Co₂Si₂Zr (I4/mmm, #139), aluminum incorporated on the cobalt sublattice (Al_{Co}), 1 of 10 replaced; HSE (remark: doubtful: it includes the strain energy of another functional's geometry); substitution energy: 1.1 eV
Al₂O₁₁PSc₆ (P1, #1), close dopant pair; HSE; calculated widest gap near the Fermi level: 3.059 eV; calculated gap between filled and empty levels: 3.059 eV; interaction energy of the pair (negative for attraction): -3.744 eV
MoS₅Te₃W₃ (Pm, #6), arsenic incorporated on the sulfur sublattice (As_{S}) (site 4 of 5), 1 of 10 replaced; GGA-PBEsol (remark: doubtful: it includes the strain energy of another functional's geometry); substitution energy: 1.9 eV
Se₂Zr (R3̄m, #166); rev-vdW-DF2; elastic constant C44: 3.13 GPa; Poisson's ratio (Hill average): 0.296
Al₂CaZn₂, thin film exposing the (100) face, ≈8 Å thick, Al → Ge substitution at the outermost Al sites; HSE; work function: 3.9 eV
MoNbW(001) surface (C2/m, #12), 9.0-Å-thick slab; r2SCAN+SOC; calculated band gap: 0.0 eV
Mg₄O₈TiZr (P1̄, #2); TM (remark: doubtful: it includes the strain energy of another functional's geometry); energy of mixing from Mg2ZrO4 and Mg2TiO4 in the C2/m structure: 7.929 meV/atom
TiCoNi4Al4 (Cm), (010) surface, 4.1 Å film; HISS; density of states within about 0.2 eV of the Fermi level: 0.407 states/eV per atom
Pb₃S₂Se₂Sn(110) surface (P4/mmm, #123), 8.9-Å-thick slab; DFT-LDA; calculated band gap: 0.6 eV
Ti4Pt4GeSi3 (I-42m), As substituting for Si (site 2 of 2), 1 in 6; LAK (remark: doubtful: it includes the strain energy of another functional's geometry); substitution energy: 1.1 eV
S₁₀Sn₃Zr₂ (P3̄m1, #164), aluminum incorporated on the tin sublattice (Al_{Sn}) (site 2 of 2), 1 of 9 replaced; DFT-LDA; calculated widest gap near the Fermi level: 0.370 eV; calculated gap between filled and empty levels: 0.000 eV
MoV₂, thin film exposing the (110) face, ≈11 Å thick, V → Nb substitution at the outermost V sites; BEEF-vdW; density of states within about 0.2 eV of the Fermi level: 0.849 states/eV per atom
Hg₃Se₄Zn (I4̄2m, #121); PET-OMat-S (machine-learned potential); energy of formation: -0.3 eV per atom
AgAu₄Mn(101) surface (P4/mmm, #123), 9.4-Å-thick slab; r²SCAN (remark: not the ground state); net moment: 0.7 μB per atom
Cl₆Fr₂Pt (Fm3̄m, #225), bromine incorporated on the chlorine sublattice (Br_{Cl}), 1 of 24 replaced; GGA-PBEsol; substitution energy: 0.2 eV
AuCu₂Zn(110) surface (Pmm2, #25), 6.5-Å-thick slab; HSE (remark: doubtful: it includes the strain energy of another functional's geometry); surface energy: 1.0 J/m²
TiMo2S6 (Cm), V substituting for Mo (site 2 of 2), 1 in 6; HSE06+D3(BJ); substitution energy: -0.2 eV
ZnTiF6 (R-3), Ga substituting for Zn, 1 in 4; GGA-PBEsol; net spin moment of the cell: 1 μB; largest spin moment on one atom: 0.252 μB
InGa2As3 (C2221); r²SCAN; calculated smallest direct gap: 0.552 eV
HfNbWC3 (P3m1), (11-20) surface, 6.3 Å film; r2SCAN+D3(BJ); work function: 3.8 eV
Br₃CsIn(110) surface (P1̄, #2), 8.4-Å-thick slab; MS2; work function: 4.7 eV
Ge₂NSc₂V₂ (I4/mmm, #139), tin incorporated on the germanium sublattice (Sn_{Ge}), 1 of 10 replaced; GGA-PBEsol; density of states within about 0.4 eV of the Fermi level: 0.762 states/eV per atom
Ru₃Ta₄W (I4/mmm, #139); GGA-PBEsol; density of states within about 0.4 eV of the Fermi level: 0.865 states/eV per atom
CuMgP (P6₃/mmc, #194), gallium incorporated on the magnesium sublattice (Ga_{Mg}), 25% Ga substitution; r²SCAN; lattice constant a: 3.883 Å; lattice constant c: 7.300 Å; mean distance from the doped site to its 12 nearest neighbours: 2.985 Å; change in volume per atom: 2.702 %
AlCo₂IrY₂ (C2/m, #12); r²SCAN; volume: 16 Å³ per atom
HfSiW (Pnma, #62), gallium incorporated on the tungsten sublattice (Ga_{W}), 1 of 8 replaced; vdW-DF-cx; density of states within about 0.4 eV of the Fermi level: 0.411 states/eV per atom
TiP-type PZr; TM; density of states within about 0.4 eV of the Fermi level: 0.307 states/eV per atom
Cs2AuBr7 (I4/mmm), (100) surface, 15.9 Å film; GGA-PBEsol; electron affinity: 5.1 eV
Sr2PdGe2 (C2/m); GGA-PBEsol; bulk modulus: 49 GPa
NiRhTaZn(100) surface (I4̄m2, #119), 7.7-Å-thick slab; GGA-PBEsol; work function: 4.7 eV
MgSr₅(101̄0) surface (P6̄2m, #189), 12.1-Å-thick slab; r²SCAN; surface energy: 0.4 J/m²
AsISr₂ (R3̄m, #166), bismuth incorporated on the strontium sublattice (Bi_{Sr}), 1 of 14 replaced; r2SCAN+D3(BJ); net spin moment of the cell: 1 μB; largest spin moment on one atom: 0.165 μB